Simulation summary

| formula | symmetry | theory | shear modulus [GPa] | Young's modulus [GPa] |
|---|---|---|---|---|
| LuCuO2 | R-3m, no. 166 | DFT (r2SCAN) | 40 | 110 |
| LuBiCl6 | C2, no. 5 | DFT (PBEsol) | 3 | 7 |
| TiNb2V2O6 | Cmcm, no. 63 | r2SCAN+U | 133 | 327 |
| Ba3SrBi3 | R3c, no. 161 | r2SCAN+rVV10 | 14 | 36 |
| Au3Sn2Sb | P63/mmc | r2SCAN+rVV10 | 21 | 58 |
| GdWN3 | Pna21, no. 33 | DFT (r2SCAN) | 79 | 209 |
| Y4GaSe3 | Cmcm, no. 63 | DFT (r2SCAN) | 41 | 104 |
| In3Te4 | R-3m, no. 166 | r2SCAN+rVV10 | 17 | 43 |
| Na2InGaGe4 | Cc, no. 9 | DFT (r2SCAN) | 34 | 84 |
| Ti3O | R-3c, no. 167 | DFT (r2SCAN) | 68 | 179 |
| Cd2ZnBe7Te10 | P1, no. 1 | r2SCAN+rVV10 | 32 | 80 |
| Hg2CdZnS4 | Pmn21, no. 31 | r2SCAN+rVV10 | 18 | 49 |